First-principles data

Formula & Symmetry & Method & Average QTAIM atomic volume of Rb [Å^3] & Average QTAIM atomic volume of Nd [Å^3] & Average QTAIM atomic volume of Bi [Å^3] & Average QTAIM atomic volume of S [Å^3] \\
\hline
Rb$_3$NdBi$_2$S$_6$ & #12 & r²SCAN+rVV10 & 27.6 & 19.4 & 22.3 & 32.7 \\